First-principles data

- Y2OTe2 (#72): r²SCAN+rVV10 electrons per atom (filled shells, Y 4d) 1.6, band centre from the valence band top (filled shells, Y 4d) -3.69 eV, electrons per atom (filled shells, O 2p) 4.9, band centre from the valence band top (filled shells, O 2p) -4.76 eV, electrons per atom (filled shells, Te 5s) 1.7, band centre from the valence band top (filled shells, Te 5s) -10.94 eV
- Ag2PS3 (P212121): r²SCAN electrons per atom (filled shells, Ag 4d) 9.9, band centre from the valence band top (filled shells, Ag 4d) -3.33 eV, electrons per atom (filled shells, P 3p) 2.9, electrons per atom (filled shells, S 3p) 4.7, band centre from the valence band top (filled shells, S 3p) -3.35 eV
- NaTlCl4 (I41/a): r²SCAN+rVV10 electrons per atom (filled shells, Tl 6s) 1.0, band centre from the valence band top (filled shells, Tl 6s) -5.70 eV, electrons per atom (filled shells, Tl 6p) 1.3, electrons per atom (filled shells, Cl 3p) 5.5, band centre from the valence band top (filled shells, Cl 3p) -1.14 eV
- L12 AgAu3 (Pm-3m): r²SCAN electrons per atom (filled shells, Ag 4d) 9.9, band centre from the Fermi level (filled shells, Ag 4d) -4.57 eV, electrons per atom (filled shells, Au 5d) 9.8, band centre from the Fermi level (filled shells, Au 5d) -4.33 eV
- Pt3Rh4W2 (#12): r²SCAN electrons per atom (filled shells, W 5d) 4.8, band centre from the Fermi level (filled shells, W 5d) -3.55 eV, electrons per atom (filled shells, Rh 4d) 8.2, band centre from the Fermi level (filled shells, Rh 4d) -2.96 eV, electrons per atom (filled shells, Pt 5d) 8.8, band centre from the Fermi level (filled shells, Pt 5d) -4.15 eV
- GaZnTiSc (#216): r²SCAN electrons per atom (filled shells, Sc 3d) 2.1, band centre from the Fermi level (filled shells, Sc 3d) -2.06 eV, electrons per atom (filled shells, Ti 3d) 3.0, band centre from the Fermi level (filled shells, Ti 3d) -1.57 eV, electrons per atom (filled shells, Zn 3d) 9.9, band centre from the Fermi level (filled shells, Zn 3d) -7.67 eV
- Ni7MnAs2 (#139): r²SCAN electrons per atom (filled shells, Mn 3d) 5.6, band centre from the Fermi level (filled shells, Mn 3d) -2.75 eV, electrons per atom (filled shells, Ni 3d) 8.9, band centre from the Fermi level (filled shells, Ni 3d) -2.08 eV, electrons per atom (filled shells, As 4s) 1.6, band centre from the Fermi level (filled shells, As 4s) -12.74 eV
- C14H18O7 (P21): r²SCAN+rVV10 electrons per atom (filled shells, C 2p) 2.7, band centre from the valence band top (filled shells, C 2p) -4.85 eV, electrons per atom (filled shells, H 1s) 0.7, band centre from the valence band top (filled shells, H 1s) -5.42 eV, electrons per atom (filled shells, O 2p) 4.6, band centre from the valence band top (filled shells, O 2p) -3.93 eV